First-principles data

AlIn2B3N6 (Cm) by PBE (remark: doubtful: it includes the strain energy of another functional's geometry) => enthalpy of mixing ΔH_mix from the Cm end members AlBN₂ and InBN₂ 8.505 meV/atom